Computed values

We ran RPBE on the monoclinic V5Te4 (20-1) surface (space group C2/m) (slab: large) and found that its DFT (RPBE) adsorption energy for H* is 0.51 eV.

We ran RPBE on the rhombohedral VCo3Cu (0001) surface (space group R-3m) (slab: large) and found that its DFT (RPBE) adsorption energy for H* is -0.15 eV, its DFT (RPBE) adsorption energy for S* is -0.95 eV and its RPBE adsorption energy difference E_ads(H) − E_ads(S) is 0.80 eV.